Experimentally, bulk HfO2 (amorphous) has a band gap of 5.7 eV (electron energy loss spectroscopy). At the PBE0@PBE level, the (100) surface of HfO2 (space group P42/nmc) (10.7 Å film) shows a theoretical bandgap of 6.3 eV. At the LDA level, a neutral Cu interstitial in HfZr3O8 (space group I-42m) (24-atom cell) shows a net μ_spin per cell of 0.932 μB and a largest atomic spin magnetic moment of 0.121 μB.